DFT results

Calculations on substitutional N on the S site (N_S) (3-fold site) in MgTi4S8 in R-3m, no. 166 (1 in 32) with PBEsol yield a substitution energy of 0.74 eV. Calculations on substitutional S on the O site (S_O) (6-fold site) in Ca6SnO8 in Fm-3m, no. 225 (1 in 16) with LDA (remark: doubtful: it includes the strain energy of another functional's geometry) yield a substitution energy of 4.11 eV. With mBEEF, we obtain for substitutional Nb on the Ta site (Nb_Ta) in 2H-TaSe2 in P6_3/mmc, no. 194 (1 in 8) (remark: doubtful: it includes the strain energy of another functional's geometry) a substitution energy of -0.31 eV. Calculations on substitutional Zn on the Ag site (Zn_Ag) in Mg2La3Ag in P4/mmm, no. 123 (1 in 4) with HSE06 yield a substitution energy of -0.01 eV. Calculations on Br substituting for Te (site 1 of 3) in VPd3Te8 in C2/m (1 in 24) with r2SCAN (remark: not the ground state) yield a substitution energy of -0.65 eV. With HSE06, we obtain for substitutional Pb on the Zr site (Pb_Zr) in rock salt ZrC (1 in 16) a substitution energy of 8.03 eV. Calculations on substitutional Ge on the Ga site (Ge_Ga) (site 3 of 3) in Sr2Ga3 in C2/c, no. 15 (1 in 18) with r2SCAN yield a substitution energy of -0.59 eV. Calculations on substitutional O on the N site (O_N) (next to 2 Al, 3 In and 1 Sc) in Sc2In3AlN6 in P2/m, no. 10 (1 in 12) with WC (remark: doubtful: it includes the strain energy of another functional's geometry) yield a substitution energy of -1.97 eV. With MACE-MPA-0 (machine-learned potential), we obtain for substitutional Na on the Al site (Na_Al) in B3 AlSb (1 in 16) a substitution energy of 0.69 eV. Calculations on substitutional Co on the Pd site (Co_Pd) in NbPdSi in Pnma, no. 62 (1 in 8) with r2SCAN+rVV10 yield a substitution energy of 0.29 eV. Calculations on Fe substituting for Mn in FrRbMnF5 in Pmmm (1 in 4) with PBEsol yield a substitution energy of 1.14 eV. Calculations on Te substituting for S (site 2 of 2) in Y4AgSeS2 in P2/m (1 in 8) with HSE06 yield a substitution energy of 1.60 eV. With r2SCAN+rVV10, we obtain for substitutional Al on the Si site (Al_Si) in CaFe2Si2 in I4/mmm, no. 139 (1 in 10) a substitution energy of 1.02 eV. With HSE06, we obtain for substitutional Cd on the Zn site (Cd_Zn) (site 3 of 4) in Zn6SSe5 in Pmm2, no. 25 (1 in 24) a substitution energy of 0.36 eV. Calculations on substitutional Se on the Te site (Se_Te) in Rb2Cu2TiTe4 in C222, no. 21 (1 in 16) with PBEsol yield a substitution energy of -0.55 eV. With MACE-MPA-0 (machine-learned potential), we obtain for substitutional Zn on the Ni site (Zn_Ni) in HfNiSi2 in P4/nmm, no. 129 (1 in 8) a substitution energy of 0.87 eV.